Simulation summary

Within r2SCAN+D4, a neutral Al self-interstitial in Al2TeSe in #160 (52-atom cell, chemical potentials of the pure elements) (remark: doubtful: it includes the strain energy of another functional's geometry) is found to have an energy of formation of 2.18 eV.

Within r2SCAN, a neutral Sc interstitial in Sc4O3S3 in R32 (30-atom cell, from the pure elements) is found to have an energy of formation of -0.13 eV.

A neutral O vacancy (site 6 of 6) in hafnium zirconium oxide Hf3ZrO8 in #25 (24-atom cell, chemical potentials of the pure elements) was studied in SevenNet-l3i5 (machine-learned potential), where its energy of formation equals 6.28 eV.

Within PBE, a neutral Al antisite on the As site (site 2 of 2) in Al4SbAs3 in #111 (referenced to the elemental phases, 64 atoms per supercell, biaxial ε∥ = +1.5% in (001)) (remark: doubtful: it includes the strain energy of another functional's geometry) is found to have an energy of formation of 3.17 eV.

A neutral Li interstitial in Ta2AsP in Imm2 (36-atom cell, from the pure elements) was studied in r2SCAN (remark: doubtful: it includes the strain energy of another functional's geometry), where its energy of formation equals 1.08 eV.

Within PBEsol, a neutral Zn vacancy in magnesium zinc oxide MgZnO2 in #166 (52-atom cell, chemical potentials of the pure elements) is found to have an energy of formation of 4.97 eV.

A neutral Bi vacancy (site 2 of 2) in lead bismuth zirconium oxide PbBi2ZrO6 in #146 (30-atom cell, chemical potentials of the pure elements) was studied in MACE-MPA-0+D3(BJ) (machine-learned potential), where its energy of formation equals 2.85 eV.

A neutral Sn interstitial in Ca6SnGeO2 in Fm-3m (30-atom cell, from the pure elements) was studied in PET-OMat-S (machine-learned potential), where its energy of formation equals 2.18 eV.